DFT results

compound; system; theory; remark; result
α-cristobalite SiO2(101) surface with a single-silanol density of 4.9 nm⁻²; reaction O-H* + SiPh(OMe)3 → O-Si(OMe)3* + C6H6 (first ligand exchange), 1.63 nm² slab cell; RPBE//r²SCAN+rVV10; not checked against measurements; "adsorption energy before reaction (negative if bound) 0.10 eV; reaction energy (from the separated reactants to the separated products) -1.29 eV; reaction energy (from the separated reactants to the adsorbed products, before desorption) -0.65 eV; desorption energy of the gaseous product -0.64 eV"
Si(100)-(2×1), with one F on each dimer atom; etch step (*Si)2(*SiF)Si• + SF6(g) → (*Si)2(*SiF)SiF + SF5(g) (the dangling bond taking F from SF6), 1.18 nm² cell; RPBE//r²SCAN+rVV10; not checked against measurements; "adsorption energy before reaction (negative if bound) 0.23 eV; reaction energy (from the separated reactants to the separated products) -1.64 eV"